First-principles data

[r2SCAN+rVV10] β-Si3N4(0001) with surface densities of 6.0 nm⁻² for NH2 and 6.0 nm⁻² for NH, band of the rock of NH2 bonded to Si (4 modes per cell) at the reacting site after the step Mo(CO)6 → Mo(CO)5* + CO, 1.5 nm² cell (remark: such values missed their lab check in r2SCAN+rVV10; the product may have lower forms): harmonic wave number of the lowest-energy mode in the band = 854 cm^-1, ν̃_harm of the band's highest-wavenumber component = 895 cm^-1
[r2SCAN+rVV10] α-cristobalite SiO2(101) with 4.9 single silanols per nm², band of the Si-O stretch of OH bonded to Si (mixed with the motion of the slab's own bonds; bend of OH bonded to Si; the higher in wavenumber of 2 such; 6 modes per cell) at the reacting site after the step O-SiMe3* + BCl3 → O-BCl2* + SiMe3Cl (earlier: SiMe3(NMe2) binds at O-H and loses NMe2 as HNMe2), 1.6 nm² cell (remark: such values missed their lab check in r2SCAN+rVV10; the product may have lower forms): harmonic wave number of the lowest-energy mode in the band = 941 cm^-1, ν̃_harm of the band's highest-wavenumber component = 987 cm^-1